Q: What does LDA give for a tantalum dopant on a gallium site (site 2 of 2) in gamma-GaSe [R3m, #160] (1 in 14) (remark: doubtful: it includes the strain energy of another functional's geometry)?
A: The substitutional energy is 2.96 eV.